First-principles data

At the HSE06 hybrid DFT level, Al-site Hf (Hf(Al)) in AlN (aluminum nitride) (in its lowest form at each charge) (remark: the spin is unsure; not checked against measurements) shows a lowest eigenvalue of the elastic dipole tensor in charge state -1, with the Fermi level at the VBM (positive for lattice expansion) of 4.6 eV, a second-largest principal value of the elastic dipole tensor P_ij at q = -1 with the Fermi level at the valence band edge (positive sign for expansion) of 21.0 eV and a largest elastic dipole eigenvalue at charge -1, Fermi energy at the valence-band maximum (positive if the lattice expands) of 21.2 eV.